Q: What does TPSS give for Au substituting for Ag in AgMg2GaS4 (Pmn21) (1 in 4) (remark: doubtful: it includes the strain energy of another functional's geometry)?
A: The substitution energy is 0.73 eV.

Q: What does DFT (r2SCAN) give for S substituting for N (site 7 of 8) in Ge3Si3N8 (Pm) (1 in 16) (remark: doubtful)?
A: The substitution energy is 4.44 eV.

Task: estimate the DFT-PBE result for phosphorus at the carbon position (3-fold site) in hexagonal Al3TiC3 (P6_3/mmc, hexagonal) (1 of 18 replaced).
Answer: substitution energy -0.09 eV

Q: What does DFT (r2SCAN) give for magnesium at the aluminum position (site 5 of 6) in monoclinic Al6PAs5 (Pm, monoclinic) (1 of 12 replaced)?
A: The substitution energy is 1.03 eV.

Q: What does DFT (r2SCAN) give for phosphorus at the carbon position in hafnium indium carbide MAX phase (1 of 8 replaced)?
A: The substitution energy is 0.77 eV.

Q: What does DFT (r2SCAN) give for phosphorus at the oxygen position in cubic disilver oxide (Pn-3m, cubic) (1 of 8 replaced) (remark: doubtful)?
A: The substitution energy is 1.65 eV.

Task: estimate the MACE-MPA-0 (machine-learned potential) result for Mn substituting for Hg (next to 1 Se and 3 Te) in Hg2SeTe (P3m1) (1 in 18).
Answer: substitution energy -0.20 eV

Q: What does DFT-PBE give for scandium at the zirconium position in monoclinic NbZrHfN3 (C2, monoclinic) (1 of 5 replaced)?
A: The substitution energy is -0.65 eV.

Task: estimate the SevenNet-l3i5 (machine-learned potential) result for C substituting for N (next to 1 Al and 3 In) in InAlN2 (R3m) (1 in 14).
Answer: substitution energy 3.13 eV

Q: What does PET-OMat-S (machine-learned potential) give for Ag substituting for Na in rock-salt NaF (Fm-3m) (1 in 16)?
A: The substitution energy is 3.64 eV.

Q: What does DFT-PBE give for rubidium at the cesium position in hexagonal perovskite caesium magnesium chloride (1 of 6 replaced)?
A: The substitution energy is 0.21 eV.

Q: What does DFT-PBEsol give for phosphorus at the nitrogen position in hexagonal WTaN2 (P-6m2, hexagonal) (1 of 18 replaced)?
A: The substitution energy is 2.11 eV.